Computed values

- O-MoCl4*-bearing amorphous WO3 surface (4.1 OH per nm², representing native WOx) formed by O-H* + MoCl5 → O-MoCl4* + HCl, H2 adsorbed, 1.46 nm² periodic slab model: optB88-vdW//r2SCAN+rVV10 (remark: not checked against measurements; one patch of a glass that a learned potential made; the precursor's own reaction is doubtful) adsorption energy of the intact molecule, negative when bound -0.04 eV